Calculated properties

Crystal	Symmetry	System	experiment	Functional	Remark	Result
pyrite-type nickel disulfide	-	-	bulk modulus = 109 GPa (vaesite, isothermal, linear P-V fit to 4 GPa, static compression)	r2SCAN0	-	bulk modulus 92 GPa
Cs2CuNbSe4	Fddd	on the r2SCAN+rVV10 structure	-	G0W0 and the Bethe-Salpeter equation, for the lowest exciton, which may be dark or indirect	estimated for the indirect exciton, with the direct one at 2.18 eV	computed optical gap 1.87 eV
spinel zinc cobaltite	-	-	a = 8.124 Å (spinel)	BLYP	-	lattice constant a 8.247 Å
orthorhombic EuLiPSe4	Ama2, #40	-	-	r2SCANh	in its own antiferromagnetic order	magnetic moment 0.0 μB per atom